methylated a-SiO2 slab modeling SiOCH, bearing 2.8 Si-CH3 groups and 1.4 OH groups per nm², reaction Mo(C6H6)2 → Mo(C6H6)* + C6H6, 1.45 nm² supercell by optB88-vdW//r²SCAN+rVV10 (remark: r2SCAN+rVV10 missed its lab check on barriers; a lower path may exist; a structure isn't fully relaxed; from a constrained structure, not a true saddle; one patch of a glass that a learned potential made; the slab may have a lower form) → transition-state energy relative to the separated reactants 0.48 eV